Ag$_2$TeBr$_6$ [P$\bar{3}$1m] | r²SCAN+rVV10 | mean electron mass 0.93 m_e
Sr$_3$AsCl$_3$ [Pm$\bar{3}$m] | HSE06 | energy of formation -2.2 eV/atom
MoH [P6$_3$/mmc] | r²SCAN with the coupling to phonons | Sommerfeld coefficient γ in r2SCAN 2.80 mJ/(mol K²)
CaLi$_2$SiO$_4$ [I$\bar{4}$2m] | PBEsol | energy of formation -2.8 eV/atom
TaPtTe$_5$ [Cmcm] | r²SCAN+rVV10 | density 8.52 g/cm³ | energy above competing phases -9 meV/atom | cohesive energy 4.24 eV/atom | states at Fermi level 0.20 per eV per atom
Ba$_3$KGe$_4$ [Pmm2] | r2SCAN | net moment 0.0 μB/atom
CuLiGeS$_3$ [Cmc2$_1$] | r2SCAN | density 3.44 g/cm³ | energy above competing phases 22 meV/atom | cohesive energy 3.74 eV/atom
KHBr$_4$ [Cm] | r2SCAN | volume 30 Å³/atom
NaCl-type AgI | HSE06 | calculated band gap 1.7 eV; vs measured: AgI (phase not stated): band gap 2.9 eV (298 K, direct)
ZnSr$_2$N$_2$ [I4/mmm] | HSE06 | assured density-of-states mass of the electrons in HSE06 0.40 mₑ | complexity factor of the holes in HSE06 2.7 | density-of-states mass of the holes in HSE06 2.10 mₑ | hole mass in HSE06, in the lightest direction 0.72 mₑ | least vertical distance from the holes' band to the next, near its edge, in HSE06 0.04 eV | assured complexity factor of the holes in HSE06 2.7
UCs$_4$O$_5$ [I4/m] | r2SCAN | net moment 0.0 μB/atom
Zn$_2$P$_2$Se$_6$ [P$\bar{3}$1c] | r²SCAN+rVV10 | density-of-states mass of the electrons 0.24 mₑ | electron mass in the lightest direction 0.15 mₑ | electron mass in the heaviest direction 0.67 mₑ | electrons' distance to the next band at their edge 0.52 eV | density-of-states mass of the holes 3.01 mₑ | hole mass in the lightest direction 0.47 mₑ